Crystal & Symmetry & System & Method & Result \\
\hline
Ni$_{3}$PdSi$_{4}$ & P2$_{1}$/m & (010) face, 6.8 Å thin film & PBE & mean NN distance 2.267 angstrom; geometric slab thickness excluding atomic radii 5.181 angstrom; min. internuclear distance 2.203 angstrom \\
AuCoSi$_{2}$ & Pmc2$_{1}$ & (110) face, 9.0 Å thin film & PBE & mean NN distance 2.312 angstrom; geometric slab thickness excluding atomic radii 8.086 angstrom; min. internuclear distance 2.195 angstrom \\
Al$_{3}$As$_{3}$Ga$_{2}$P$_{2}$ & Imm2 & (100) face, 4.0 Å thin film & PBE & mean NN distance 2.352 angstrom; geometric slab thickness excluding atomic radii 2.748 angstrom; min. internuclear distance 2.303 angstrom \\
3R-MoS2 & R3m & sheet, 3 layers & PBE+D3(BJ) & mean NN distance 2.401 angstrom; thickness between the outermost atoms 15.16 angstrom; mean interlayer spacing ⟨d⟩ 6.013 angstrom \\
ZrTaN2 & P-6m2 & (11-20) surface, 7.7 Å film & PBE & mean NN distance 2.123 angstrom; geometric slab thickness excluding atomic radii 6.172 angstrom; min. internuclear distance 2.010 angstrom \\
CdPTe$_{3}$ & R$\bar{3}$ & 2D form, 1 ML & rev-vdW-DF2 & mean NN distance 2.543 angstrom; thickness between the outermost atoms 3.744 angstrom; cell length a 7.043 angstrom \\
Cs2O & R-3m & (11-20) surface, 6.4 Å film & PBE & mean NN distance 2.663 angstrom; geometric slab thickness excluding atomic radii 4.492 angstrom; min. internuclear distance 2.572 angstrom \\
MoSTe & Cm & 2D form, thickness of 2 layers & rVV10 & mean NN distance 2.536 angstrom; thickness between the outermost atoms 10.75 angstrom; mean interlayer spacing ⟨d⟩ 6.884 angstrom \\
2H-S$_{2}$W & - & 2D form, thickness of 4 layers & rev-vdW-DF2 & mean NN distance 2.416 angstrom; thickness between the outermost atoms 21.80 angstrom; mean interlayer spacing ⟨d⟩ 6.216 angstrom \\
O$_{5}$Ta$_{2}$ & Pmmn & (010) face, 19.7 Å thin film & PBE & mean NN distance 1.929 angstrom; geometric slab thickness excluding atomic radii 17.63 angstrom; min. internuclear distance 1.889 angstrom \\
InSbTe3 & Cc & (010) surface, 12.2 Å film & PBE & mean NN distance 2.813 angstrom; geometric slab thickness excluding atomic radii 10.43 angstrom; min. internuclear distance 2.694 angstrom \\
C$_{4}$HfMoZr$_{2}$ & Cm & (010) face, 4.9 Å thin film & PBE & mean NN distance 2.133 angstrom; geometric slab thickness excluding atomic radii 3.422 angstrom; min. internuclear distance 1.982 angstrom \\
HfO$_{2}$ & P4$_{2}$/nmc & (100) face, 5.3 Å thin film & PBEsol & mean NN distance 2.064 angstrom; geometric slab thickness excluding atomic radii 3.692 angstrom; min. internuclear distance 2.026 angstrom \\
OPb & P4/nmm & 2D form, thickness of 2 layers & rVV10 & mean NN distance 2.361 angstrom; thickness between the outermost atoms 7.496 angstrom; mean interlayer spacing ⟨d⟩ 5.080 angstrom \\
Al$_{5}$Cu$_{3}$Ni$_{2}$ & P4/mmm & (110) face, 4.2 Å thin film & PBE & mean NN distance 2.510 angstrom; geometric slab thickness excluding atomic radii 2.257 angstrom; min. internuclear distance 2.461 angstrom \\
AgCuTi$_{4}$ & P4/mmm & (110) face, 4.1 Å thin film & PBEsol & mean NN distance 2.567 angstrom; geometric slab thickness excluding atomic radii 1.946 angstrom; min. internuclear distance 2.469 angstrom \\
Ta & Im-3m & (001) surface, 16.4 Å film & PBEsol & mean NN distance 2.798 angstrom; geometric slab thickness excluding atomic radii 14.45 angstrom; min. internuclear distance 2.737 angstrom \\
CdZn4Te5 & I-4m2 & (100) surface, 6.6 Å film & PBE & mean NN distance 2.662 angstrom; geometric slab thickness excluding atomic radii 4.982 angstrom; min. internuclear distance 2.629 angstrom \\
HfZrTiN3 & Imm2 & (010) surface, 9.0 Å film & PBE & mean NN distance 2.147 angstrom; geometric slab thickness excluding atomic radii 6.852 angstrom; min. internuclear distance 2.061 angstrom \\
Al$_{2}$O$_{5}$Si & Cmcm & (001) face, 9.1 Å thin film & PBEsol & mean NN distance 1.735 angstrom; geometric slab thickness excluding atomic radii 7.412 angstrom; min. internuclear distance 1.606 angstrom \\
monoclinic Co$_{3}$Se$_{4}$ & - & (001) face, 10.6 Å thin film & PBEsol & mean NN distance 2.273 angstrom; geometric slab thickness excluding atomic radii 9.820 angstrom; min. internuclear distance 2.218 angstrom \\
PbSe$_{2}$Sn & R$\bar{3}$m & (11$\bar{2}$0) face, 8.7 Å thin film & PBE & mean NN distance 2.814 angstrom; geometric slab thickness excluding atomic radii 6.557 angstrom; min. internuclear distance 2.782 angstrom \\
rock-salt ZrC & Fm-3m & (001) surface, 4.7 Å film & PBE & mean NN distance 2.204 angstrom; geometric slab thickness excluding atomic radii 2.205 angstrom; min. internuclear distance 2.204 angstrom \\
TeZn & - & (10$\bar{1}$0) slab, ca. 7 Å thick, outermost tellurium exchanged for sulfur & PBEsol & mean NN distance 2.361 angstrom; thickness between the outermost atoms 4.190 angstrom; minimum distance d$_{min}$ from a substitution site to any atom in the rest of the slab 2.223 angstrom \\
CoPd3Ni2 & C2/m & (100) surface, 12.8 Å film & LDA & mean NN distance 2.504 angstrom; geometric slab thickness excluding atomic radii 10.84 angstrom; min. internuclear distance 2.447 angstrom \\
GePb & P3m1 & (11$\bar{2}$0) face, 3.9 Å thin film & PBEsol & mean NN distance 2.769 angstrom; geometric slab thickness excluding atomic radii 3.847 angstrom; min. internuclear distance 2.619 angstrom \\
ordered Hf$_{0.5}$Zr$_{0.5}$N & P$\bar{6}$m2 & (11$\bar{2}$0) face, 9.4 Å thin film & PBEsol & mean NN distance 2.170 angstrom; geometric slab thickness excluding atomic radii 7.854 angstrom; min. internuclear distance 2.068 angstrom \\
B1 LaSe & - & (110) face, 6.4 Å thin film & r2SCAN & mean NN distance 2.977 angstrom; geometric slab thickness excluding atomic radii 4.399 angstrom; min. internuclear distance 2.896 angstrom \\
CO$_{4}$Sn & I$\bar{4}$ & (100) face, 4.8 Å thin film & PBE & mean NN distance 1.506 angstrom; geometric slab thickness excluding atomic radii 3.592 angstrom; min. internuclear distance 1.360 angstrom \\
B$_{4}$FeMg & P6/mmm & (11$\bar{2}$0) face, 6.0 Å thin film & PBE & mean NN distance 1.904 angstrom; geometric slab thickness excluding atomic radii 4.515 angstrom; min. internuclear distance 1.658 angstrom \\
AgBaBi & P6$_{3}$/mmc & (11$\bar{2}$0) face, 9.8 Å thin film & r2SCAN & mean NN distance 3.019 angstrom; geometric slab thickness excluding atomic radii 7.706 angstrom; min. internuclear distance 2.766 angstrom \\
Br$_{2}$CuO$_{2}$Sr$_{2}$ & I4/mmm & (100) face, 4.0 Å thin film & PBE & mean NN distance 2.369 angstrom; geometric slab thickness excluding atomic radii 4.422 angstrom; min. internuclear distance 1.928 angstrom \\